Mg2PdAl (P4/mmm, #123); mBEEF; calculated energy band gap 0.00 eV